Calculations on ScTiInAl (space group I4/mmm, tetragonal) with PBEsol yield a v_t (polycrystal) of 3.311 km/s and a Debye characteristic temperature from elastic data of 412.0 K.
Calculations on YCu2Zn3 (space group P6/mmm, hexagonal) with HSE06 yield a calculated band gap E_g of 0.0 eV.